{"compound": "ordered ZnS0.25Se0.5Te0.25", "space_group": "#25", "method": "vdW-DF-cx", "CBM effective mass [m_0]": 0.11}
{"compound": "SrSnO3 (strontium tin oxide)", "space_group": "#127", "method": "GGA-PBE", "CBM effective mass [m_0]": 0.27}
{"compound": "YGe2SbTe5", "space_group": "#156", "system": "pressurized to 1 GPa", "method": "LDA", "CBM effective mass [m_0]": 0.25}
{"compound": "Cs2NaAuCl6", "space_group": "#139", "system": "+1.2% equibiaxial strain in (110)", "method": "PBE+D3(BJ)", "CBM effective mass [m_0]": 1.55}
{"compound": "Ge2HfSnO6", "space_group": "#123", "method": "GGA-PBEsol", "remark": "doubtful", "CBM effective mass [m_0]": 0.28}
{"compound": "ordered Si0.5Ge2.5N4", "space_group": "#6", "method": "GGA-PBE", "CBM effective mass [m_0]": 0.27}
{"compound": "MgZn5O6", "space_group": "#8", "method": "GGA-PBE", "CBM effective mass [m_0]": 0.19}
{"compound": "KLaO2", "space_group": "#166", "method": "PBE+D3", "CBM effective mass [m_0]": 0.82}
{"compound": "Y3TlZnP4", "space_group": "#215", "method": "LDA", "CBM effective mass [m_0]": 0.59}
{"compound": "ordered Ge0.25Si0.75O2", "space_group": "#5", "system": "+2.4% (001) biaxial strain, out-of-plane dimension fixed", "method": "r²SCAN", "CBM effective mass [m_0]": 0.59}
{"compound": "cubic strontium zirconium trioxide", "method": "GGA-PBEsol", "CBM effective mass [m_0]": 0.48}
{"compound": "BiOBr", "space_group": "Pnma", "method": "PBEsol+D3", "CBM effective mass [m_0]": 0.56}
{"compound": "BaSrTi2O6", "space_group": "Imm2", "method": "GGA-PBE", "CBM effective mass [m_0]": 0.65}
{"compound": "rock-salt barium monoselenide", "system": "pressurized to 1.5 GPa", "method": "r²SCAN", "CBM effective mass [m_0]": 0.40}
{"compound": "KNbS3", "space_group": "R3m", "method": "GGA-PBE", "CBM effective mass [m_0]": 0.43}
{"compound": "27R-SiC", "space_group": "R3m", "system": "+2% uniaxial strain along [1-100]", "method": "GGA-PBEsol", "CBM effective mass [m_0]": 0.38, "experimental value": "unstrained SiC (α, wurtzite, P63mc): electron mass 0.6 m_e"}